Computed values

Calculations on orthorhombic CaYRh2Zn in Imm2 with r2SCAN yield a rms displacement at 298 K (Ca, a) of 0.099 Å, a rms displacement at 298 K (Ca, b) of 0.096 Å, a rms displacement at 298 K (Ca, c) of 0.094 Å, a rms displacement at 298 K (Y, a) of 0.094 Å, a rms displacement at 298 K (Y, b) of 0.095 Å and a rms displacement at 298 K (Y, c) of 0.096 Å.